Crystal	Case	Method	Remark	Dilute-gas permeability at 25 °C (log10 of the value in mol/(m s Pa), median of 5 cells)	Dilute-gas permeability at 200 °C (log10 of the value in mol/(m s Pa), median of 5 cells)	Dilute-gas permeability at 400 °C (log10 of the value in mol/(m s Pa), median of 5 cells)
amorphous GeSe	one Ar atom	transition-state theory on rev-vdW-DF2 on r²SCAN+rVV10 geometries	not checked against measurements; a learned potential made the glass; uncertain by an order of magnitude or more; a real film may be far more permeable; in some cells the top is approximate, as no saddle converged, or what the saddle joins is unconfirmed, or the barrier is only a lower bound for its path, or a lower path may be missing	-38.2	-29.2	-24.6